When Cs1 La1 O6 Zr2 (Amm2, orthorhombic) (-3% [010] uniaxial strain) is calculated with DFT (PBE), the directional harmonic mean hole mass ⟨1/m$_{h}$*⟩⁻¹ is 1.427 m_e, the strain energy is 8.931 meV/atom and the uniaxial stress (tension positive) is -6.394 GPa.

We ran DFT (PBEsol) on Al2 Bi1 La1 O6 (I$\bar{4}$2m, tetragonal) and found that its volume is 11 Å^3/atom.

When I1 La1 S4 Sc2 (P4/mmm, tetragonal) (-1% [100] uniaxial strain) is calculated with DFT (PBEsol), the unit cell dimension c is 10.46 Å, the volumetric mass density is 3.381 g cm⁻³, the average nearest-neighbour interatomic distance is 2.579 Å, the d$_{min}$(Sc–first shell) is 2.475 Å, the longest Sc–X distance (X = first-shell neighbor) is 2.796 Å and the mean ε$_{trans}$ is 0.389 %.

We ran PET-OMAD-S (machine-learned potential) on Mo1 O12 W3 (P4, tetragonal) ((001) biaxial strain, ε$_{∥}$ = -3%, ε$_{⊥}$ = 0) and found that its lowest optical phonon frequency at Γ (imaginary shown as negative) is -52.27 1/cm.

We ran PET-OMat-S+D3(BJ) (machine-learned potential) on B1 In1 P1 Sb1 (R3m, rhombohedral) (lattice fixed to that of InBPAs) and found that its bulk modulus B$_{0}$ is 118 GPa.

When MnFe2Ni9 (Cmmm) (+3% biaxial strain in the (100) plane) is calculated with PET-OMat-S (machine-learned potential), the strain energy is 22.05 meV/atom and the mean in-plane stress (negative in compression) is 10.16 GPa.

We ran PBE+D3(BJ) on S1 Se3 W2 (Pmn2$_{1}$, orthorhombic) (-0.75% equibiaxial strain in (001)) and found that its volume is 19 Å^3/atom.

We ran EAM (force field) on Ni3 Pd2 (R$\bar{3}$m, rhombohedral) and found that its lowest optical phonon frequency at Γ (imaginary shown as negative) is 57.21 1/cm.

When As1 Ga4 P2 Sb1 (R3m, rhombohedral) is calculated with MACE-MPA-0+D3(BJ) (machine-learned potential) (remark: doubtful: the cell is unstable against strain in DFT), the bulk modulus B$_{0}$ is 70 GPa.

When C1 Nb1 Ta1 (P3m1, trigonal) is calculated with r2SCAN+rVV10, the density of states within about 0.4 eV of the Fermi energy is 0.305 states/eV per atom.

When TiTaNbAl9 (Fmm2) is calculated with RPBE, the volume is 16 Å^3/atom.

When Ga2 N1 P1 (P3m1, trigonal) is calculated with DFT (PBEsol) (remark: without LO-TO splitting), the highest-frequency Γ mode without LO–TO splitting is 562 1/cm.

When MoTaS2Se2 (P-6m2) is calculated with PBE+D3(BJ), the enthalpy of formation is -0.9 eV atom⁻¹.

We ran DFT (PBEsol) on Co4 Nb1 Ti1 (F$\bar{4}$3m, cubic) and found that its lattice parameter a is 6.590 Å, its volumetric mass density is 8.740 g cm⁻³, its average nearest-neighbour interatomic distance is 2.455 Å, its d$_{min}$(Co–first shell) is 2.317 Å and its longest Co–X distance (X = first-shell neighbor) is 2.342 Å.

When Ba1 O4 Rh1 Sr1 (I4mm, tetragonal) is calculated with SCAN (remark: doubtful: it includes the strain energy of another functional's geometry), the enthalpy of formation is -2.2 eV atom⁻¹.

When indium bismuthide (InBi) (Pmmn, orthorhombic) (-1% equibiaxial strain in (001)) is calculated with RPBE+D3, the N(E$_{F}$) is 0.426 states/eV per atom.